crystal & space group & case & theory & remark & specific surface energy [J m-2] \\
\hline
monoclinic HfO$_{2}$(001) surface & P2$_{1}$/c, No. 14 & 7.9 Å film & DFT-LDA & doubtful: it includes the strain energy of another functional's geometry & 2.10 \\
RuNiGe4 & R-3m & (11-20) surface, 6.1 Å film & GGA-PBE & doubtful: it includes the strain energy of another functional's geometry & 0.85 \\
Mg$_{4}$Zn$_{3}$O$_{7}$(100) surface & C2/m, No. 12 & 9.5 Å film & GGA-PBE & - & 1.13 \\
VNbO$_{4}$(110) surface & I4$_{1}$md, No. 109 & 7.0 Å film & SevenNet-l3i5 (machine-learned potential) & - & 0.90 \\
ReCoSr2O6(1 0 0) surface & I4/m, No. 87 & 5.6 Å film & GGA-PBE & not the ground state & 0.67 \\
rock-salt PbTe(110) surface & Fm-3m, No. 225 & 6.9 Å film & GGA-PBEsol & - & 0.51 \\
Zr$_{2}$CN(11-20) surface & R-3m, No. 166 & 6.5 Å film & GGA-PBEsol & - & 3.22 \\
CsKPtCl3Br3 & R3m & (11-20) surface, 15.0 Å film & PET-OMAD-S (machine-learned potential) & - & 0.07 \\
AuCrS2 & R-3m & (11-20) surface, 7.1 Å film & PET-OMat-S (machine-learned potential) & - & 0.59 \\
ZrCuSiP(100) surface & P4/nmm, No. 129 & 7.1 Å film & PBE+rVV10L & doubtful: it includes the strain energy of another functional's geometry & 2.04 \\
InAl$_{2}$AsBi$_{2}$(010) surface & Cm, No. 8 & 8.9 Å film & SevenNet-0 (machine-learned potential) & - & 0.34 \\
PdNiGe(001) surface & P4/nmm, No. 129 & 6.2 Å film & r²SCAN & - & 1.16 \\